- alpha-Mg2V2O7 (P21/c, no. 14), -3% strain applied along the [010] axis: r2SCAN (remark: without LO-TO splitting) highest-frequency Γ mode without LO–TO splitting 1011 cm⁻¹